First-principles data

We ran DFT (PBEsol) on Pt<sub>2</sub>Ga<sub>3</sub>(0001) (space group P-3m1) (t<sub>film</sub> = 15.8 Å) and found that its work function φ is 4.46 eV.
When bcc In(111) (t<sub>film</sub> = 18.7 Å) is calculated with DFT (PBEsol), the work function φ is 3.81 eV. Experimentally, In (I4/mmm) has a work function of 4 eV.
When Ba<sub>2</sub>N(10-11) (space group R-3m) (t<sub>film</sub> = 6.7 Å) is calculated with AM05, the work function φ is 0.07 eV.
When a sheet of PbTiTe3 (space group R3m) (1 layer) is calculated with rev-vdW-DF2, the work function φ is 5.13 eV.